Crystal, Space group, Case, Method, Surface energy [J/m2]
yttrium boride YB6, Pm-3m, "(111) surface plane, 11.7 Å thin film", LDA, 1.7